Calculations on Cs4InCl5 (#79) with r²SCAN+rVV10 yield a ΔEf of -2.03 eV per atom.
With r²SCAN, we obtain for Tm5Re2O12 (#12) a number of 5d electrons per thulium atom in filled states of 1.2, an occupied Tm 5d band center relative to the valence band maximum of -4.66 eV, a number of 5d electrons per rhenium atom in filled states of 4.5, an occupied Re 5d band center relative to the valence band maximum of -5.20 eV, a number of 2p electrons per oxygen atom in filled states of 4.9 and an occupied O 2p band center relative to the valence band maximum of -4.49 eV.
With r²SCAN, we obtain for Zr6Co2Sn (#71) a μ0M of 0.12 T and a Fermi-level spin polarization of 32 %.
Calculations on Hf2ZnSi2 (#12) with r²SCAN yield a shortest Si–Si distance of 2.38 Å, a shortest Zn–Si distance of 2.40 Å and a shortest Hf–Si distance of 2.71 Å.
Calculations on Fr3Sb (P63/mmc) with r²SCAN+rVV10 yield a shortest Fr–Sb distance of 3.85 Å.
With r²SCAN+U, we obtain for K3UNb2O9 (#164) an unsigned on-site spin magnetic moment (U, w/ SOC) of 0.83 μ_B and a net spin magnetic moment including spin–orbit interaction of 0.94 μB per formula unit.
Calculations on PdIBr4 (#2) with r²SCAN+rVV10 yield an effective hole mass along a direction 25° from the a axis of 3.7 m_0 and an effective mass of holes in a direction inclined at 9° to [11−1] of 13 m_0.
Calculations on Li3Cu4CrO8 (#12) with r²SCAN+U yield a resistivity × MFP, worst axis of 105 ×10⁻¹⁶ Ω m² and a degree of transport spin polarisation of 100 %.